| crystal | space group | system | theory | remark | result |
|---|---|---|---|---|---|
| wurtzite zinc monoxide | P63mc, hexagonal | N_i defect, in the energetically most favorable arrangement on its migration route | PBEsol | a rival form or path lies close; the supercell may bias an open shell's anisotropy; not checked against measurements | lowest diagonal component of the elastic dipole tensor in its principal axes, for charge state +1 and a Fermi level at the valence band edge (positive if it swells the crystal) 11.8 eV; second-largest principal value of the elastic dipole tensor P_ij at q = +1 with the Fermi level at the valence band edge (positive sign for expansion) 12.3 eV; maximum principal elastic dipole, charge +1, E_F − E_VBM = 0 (positive for expansion) 15.0 eV |
| amorphous-state AlOF | - | ligand transfer F* + AlCl(CH3)2 → CH3* + AlFCl(CH3), which hands CH3 to a top Al atom (originally bonded to 4 F and 2 O), A = 1.39 nm² per surface cell | rev-vdW-DF2//r2SCAN+rVV10 | not checked against measurements; one site of one small amorphous model; other bonds change too; the starting site has a lower form | adsorption energy of the unreacted molecule (negative = exothermic) -1.66 eV |
| β-Si3N4 (0001) slab with 6.0 surface NH2 and 6.0 surface NH per square nanometer | - | etch step (*N)2(*NH)Si(NH2) + HF(g) + NH3(g) → (*N)(*NH)SiF(NH2) + *NH + NH3(g) (HF breaking the Si-N back bond (to *N), with NH3 as the proton's relay), A = 1.50 nm² per surface cell | transition-state theory on HSE06-D3(BJ)//r2SCAN+rVV10 | r2SCAN+rVV10 missed its lab check on barriers | common logarithm of the elementary-step rate constant in s⁻¹ at 25 °C, referenced to the adsorbed state -19.8; common logarithm of the elementary-step rate constant in s⁻¹ at 250 °C, referenced to the adsorbed state -6.1; common logarithm of the elementary-step rate constant in s⁻¹ at 600 °C, referenced to the adsorbed state 1.3 |
| gaseous Ta(vinyl)F4 | - | name: tetrafluoro(vinyl)tantalum | ωB97M-V//ωB97X-D3(BJ) | - | Ta 5d weight in the excess-electron MO of the relaxed anion 49 %; C 2p weight in the excess-electron MO of the relaxed anion 34 %; F 2p weight in the excess-electron MO of the relaxed anion 10 %; fraction of the excess-electron orbital not spanned by the occupied free-atom shells at the anion equilibrium geometry 7 %; excess-electron orbital RMS radius (optimised anion) 1.9 Å |